We ran PBEsol on the (010) surface of Pd₂Cu₃Ga₈ in Cmmm, #65 (12.3 Å film) and found that its surface formation energy is 1.2 J/m2.
We ran PBEsol on the (110) surface of MnFe4PtNi4 in P4mm (5.4 Å film) and found that its surface formation energy is 2.5 J/m2.
We ran PBEsol on the (11-20) surface of KPtF₆ in R-3, #148 (7.4 Å film) and found that its surface formation energy is 0.1 J/m2.
We ran HISS on the (110) surface of CdO in I4/m (12.8 Å film) (remark: doubtful: it includes the strain energy of another functional's geometry) and found that its surface formation energy is 0.5 J/m2. Experimentally, CdO (Fm-3m) has a mean surface energy of 0.5 J/m² (rough surface enthalpy from heat of dissolution of powder, heat of solution calorimetry).
We ran r2SCAN on the (110) surface of BaCuMnSe₃ in Cmcm, #63 (7.6 Å film) and found that its surface formation energy is 0.4 J/m2.
When the (10-11) surface of hcp Al in P63/mmc (19.6 Å film) is calculated with CHGNet 0.3.0 (machine-learned potential), the surface formation energy is 0.4 J/m2. Measurements on Al (Fm-3m) find a mean surface energy of 1.14 J/m² (in ultra high vacuum or helium).
When the (100) surface of In₃Al₂N₂P₃ in Imm2, #44 (5.6 Å film) is calculated with r2SCAN, the surface formation energy is 1.0 J/m2.
We ran LDA on the (11-20) surface of SrGeTeO₆ in P312, #149 (10.2 Å film) (remark: doubtful: it includes the strain energy of another functional's geometry) and found that its surface formation energy is 1.5 J/m2.
When the (010) surface of BaCaC2O6 in P21/m (10.4 Å film) is calculated with MACE-MPA-0 (machine-learned potential), the surface formation energy is 0.8 J/m2.
We ran BEEF-vdW on the (110) surface of Hf₂MoPtSi₂ in Pmn2₁, #31 (9.7 Å film) (remark: doubtful: it includes the strain energy of another functional's geometry) and found that its surface formation energy is 2.3 J/m2.
When the (001) surface of Nb₆Mo₅Mn in Immm, #71 (6.7 Å film) is calculated with HSE06 (remark: doubtful: it includes the strain energy of another functional's geometry), the surface formation energy is 3.0 J/m2.
When the (111) surface of ZrCd₃ in Pm-3m, #221 (10.0 Å film) is calculated with HSE03 (remark: doubtful: it includes the strain energy of another functional's geometry), the surface formation energy is 1.0 J/m2.